Mg3Ir2Ag, (110)-oriented film, ca. 11 Å thick, in the ordered crystal's own setting, outermost Ag sites occupied by Pd | BEEF-vdW | work function 4.48 eV